{"compound": "NiGeO3", "space_group": "R-3, #148", "method": "r2SCAN+U", "volumetric mass density [g/cm3]": 6.18, "signed distance to the hull of all other phases (positive above) [meV per atom]": 25}
{"compound": "CaNb2O6", "space_group": "P2_1/c, #14", "experiment": "CaNb2O6 (orthorhombic, Pbcn): density = 4.7 g/cm³ (single crystal, directly measured, not X-ray, direct density measurement)", "method": "r2SCAN meta-GGA", "volumetric mass density [g/cm3]": 4.78, "signed distance to the hull of all other phases (positive above) [meV per atom]": -31, "cohesive energy of the solid [eV/atom]": 6.68}
{"compound": "PbGe24Si11O72", "space_group": "P2, #3", "method": "r2SCAN meta-GGA", "volumetric mass density [g/cm3]": 3.46, "signed distance to the hull of all other phases (positive above) [meV per atom]": 87, "cohesive energy of the solid [eV/atom]": 5.33}
{"compound": "TaFe4Al2", "space_group": "R-3m", "method": "r2SCAN meta-GGA", "volumetric mass density [g/cm3]": 8.36, "signed distance to the hull of all other phases (positive above) [meV per atom]": 52, "cohesive energy of the solid [eV/atom]": 5.04, "density of states at the Fermi level [per eV per atom]": 0.45}
{"compound": "NiRhBi4", "space_group": "P2/m, #10", "method": "r2SCAN meta-GGA", "volumetric mass density [g/cm3]": 11.28, "signed distance to the hull of all other phases (positive above) [meV per atom]": 26, "cohesive energy of the solid [eV/atom]": 3.29, "density of states at the Fermi level [per eV per atom]": 0.39}
{"compound": "Ti2MoReRh2C3", "space_group": "P6_3mc, #186", "method": "r2SCAN meta-GGA", "volumetric mass density [g/cm3]": 9.86, "signed distance to the hull of all other phases (positive above) [meV per atom]": 100, "cohesive energy of the solid [eV/atom]": 6.73, "density of states at the Fermi level [per eV per atom]": 0.47}
{"compound": "UHf3C4", "space_group": "R-3m, #166", "method": "r2SCAN meta-GGA", "volumetric mass density [g/cm3]": 12.88, "signed distance to the hull of all other phases (positive above) [meV per atom]": 10, "cohesive energy of the solid [eV/atom]": 7.75, "density of states at the Fermi level [per eV per atom]": 0.34}
{"compound": "NaCl-type MnN", "method": "r2SCAN meta-GGA", "volumetric mass density [g/cm3]": 6.23, "signed distance to the hull of all other phases (positive above) [meV per atom]": -97, "cohesive energy of the solid [eV/atom]": 4.60, "density of states at the Fermi level [per eV per atom]": 0.30}
{"compound": "alpha-NaFeO2", "space_group": "R-3m, #166", "experiment": "NaFeO2 (phase not stated): density = 4.05 g/cm³", "method": "r2SCAN meta-GGA", "volumetric mass density [g/cm3]": 4.37, "signed distance to the hull of all other phases (positive above) [meV per atom]": 53, "cohesive energy of the solid [eV/atom]": 4.60}
{"compound": "V31O49", "space_group": "P1, #1", "method": "r2SCAN meta-GGA", "volumetric mass density [g/cm3]": 4.75, "signed distance to the hull of all other phases (positive above) [meV per atom]": 44, "cohesive energy of the solid [eV/atom]": 6.17, "density of states at the Fermi level [per eV per atom]": 0.25}
{"compound": "LaI", "space_group": "P63/mmc", "method": "r2SCAN+rVV10", "volumetric mass density [g/cm3]": 6.73, "cohesive energy of the solid [eV/atom]": 4.13}
{"compound": "Na3Ge5SbO14", "space_group": "P321, #150", "method": "r2SCAN meta-GGA", "volumetric mass density [g/cm3]": 4.41, "signed distance to the hull of all other phases (positive above) [meV per atom]": 33, "cohesive energy of the solid [eV/atom]": 4.66}
{"compound": "Mg6Nb5O17(PO4)", "space_group": "Cm, #8", "method": "r2SCANh", "volumetric mass density [g/cm3]": 3.78, "signed distance to the hull of all other phases (positive above) [meV per atom]": 71}
{"compound": "Rb2Co3Ga13", "space_group": "Amm2, #38", "method": "r2SCAN+rVV10", "volumetric mass density [g/cm3]": 5.99, "signed distance to the hull of all other phases (positive above) [meV per atom]": 75, "cohesive energy of the solid [eV/atom]": 3.26, "density of states at the Fermi level [per eV per atom]": 0.30}
{"compound": "Ir6InSn2B3", "space_group": "Pmma, #51", "method": "r2SCAN meta-GGA", "volumetric mass density [g/cm3]": 15.02, "signed distance to the hull of all other phases (positive above) [meV per atom]": 247, "cohesive energy of the solid [eV/atom]": 5.87, "density of states at the Fermi level [per eV per atom]": 0.34}
{"compound": "In25Se24", "space_group": "Cm, #8", "method": "r2SCAN+rVV10", "volumetric mass density [g/cm3]": 5.49, "signed distance to the hull of all other phases (positive above) [meV per atom]": 56, "cohesive energy of the solid [eV/atom]": 3.26, "density of states at the Fermi level [per eV per atom]": 0.14}
{"compound": "Hf2N2Te", "space_group": "I4/mmm, #139", "method": "DFT (PBEsol)", "volumetric mass density [g/cm3]": 10.22, "signed distance to the hull of all other phases (positive above) [meV per atom]": 100, "density of states at the Fermi level [per eV per atom]": 0.20}
{"compound": "CdInAsTe", "space_group": "Pmn2_1, #31", "method": "r2SCAN+rVV10", "volumetric mass density [g/cm3]": 5.72, "signed distance to the hull of all other phases (positive above) [meV per atom]": 26, "cohesive energy of the solid [eV/atom]": 2.79}
{"compound": "La7Ni16", "space_group": "I-42m, #121", "method": "DFT (PBEsol)", "volumetric mass density [g/cm3]": 8.60, "density of states at the Fermi level [per eV per atom]": 0.58}
{"compound": "BiAlTe2", "space_group": "P-3m1, #164", "method": "r2SCAN+rVV10", "volumetric mass density [g/cm3]": 6.25, "signed distance to the hull of all other phases (positive above) [meV per atom]": 189, "cohesive energy of the solid [eV/atom]": 3.04, "density of states at the Fermi level [per eV per atom]": 0.36}
{"compound": "PtSb2", "space_group": "Pnnm, #58", "experiment": "PtSb2 (geversite, Pa-3): density = 10.97 g/cm³ (X-ray density)", "method": "r2SCAN+rVV10", "volumetric mass density [g/cm3]": 10.31, "cohesive energy of the solid [eV/atom]": 4.42, "density of states at the Fermi level [per eV per atom]": 0.168}
{"compound": "AlIrO3", "space_group": "P6_3/mmc, #194", "method": "r2SCAN meta-GGA", "volumetric mass density [g/cm3]": 8.92, "signed distance to the hull of all other phases (positive above) [meV per atom]": 124, "cohesive energy of the solid [eV/atom]": 5.81}
{"compound": "ZrGeO4", "space_group": "I4_1/amd, #141", "method": "r2SCAN meta-GGA", "volumetric mass density [g/cm3]": 5.35, "signed distance to the hull of all other phases (positive above) [meV per atom]": 20, "cohesive energy of the solid [eV/atom]": 6.27}
{"compound": "TaOBr3", "space_group": "P42/mnm", "method": "r2SCAN+rVV10", "volumetric mass density [g/cm3]": 5.63, "signed distance to the hull of all other phases (positive above) [meV per atom]": -8, "cohesive energy of the solid [eV/atom]": 4.78}
{"compound": "ordered LiSr0.5Ca1.5Mg2AlN4", "space_group": "C2/m, #12", "method": "r2SCAN meta-GGA", "volumetric mass density [g/cm3]": 3.21, "cohesive energy of the solid [eV/atom]": 4.22}
{"compound": "LaCuO3", "space_group": "R-3c", "method": "r2SCAN meta-GGA", "volumetric mass density [g/cm3]": 7.24, "cohesive energy of the solid [eV/atom]": 5.54}
{"compound": "Pb2Sn5O14", "space_group": "P4_2/mnm, #136", "method": "r2SCAN meta-GGA", "volumetric mass density [g/cm3]": 7.69, "signed distance to the hull of all other phases (positive above) [meV per atom]": 10, "cohesive energy of the solid [eV/atom]": 4.50}
{"compound": "CsLa4Ta5W3O28", "space_group": "P1, #1", "method": "r2SCAN meta-GGA", "volumetric mass density [g/cm3]": 5.91, "signed distance to the hull of all other phases (positive above) [meV per atom]": 136, "cohesive energy of the solid [eV/atom]": 6.89}
{"compound": "K2Zn2ThSe3S2", "space_group": "Cmcm, #63", "method": "r2SCAN meta-GGA", "volumetric mass density [g/cm3]": 4.44, "signed distance to the hull of all other phases (positive above) [meV per atom]": 44, "cohesive energy of the solid [eV/atom]": 3.88}
{"compound": "Zr5N6", "space_group": "P-3m1, #164", "method": "r2SCAN meta-GGA", "volumetric mass density [g/cm3]": 6.64, "cohesive energy of the solid [eV/atom]": 6.99, "density of states at the Fermi level [per eV per atom]": 0.148}
{"compound": "Ba10Sr6La4Cu5O10N10", "space_group": "Immm, #71", "method": "DFT (PBEsol)", "volumetric mass density [g/cm3]": 5.97, "signed distance to the hull of all other phases (positive above) [meV per atom]": 44, "density of states at the Fermi level [per eV per atom]": 0.23}
{"compound": "CuInO3", "space_group": "P6_3/mmc, #194", "method": "r2SCAN meta-GGA", "volumetric mass density [g/cm3]": 6.66, "signed distance to the hull of all other phases (positive above) [meV per atom]": 58, "density of states at the Fermi level [per eV per atom]": 0.30}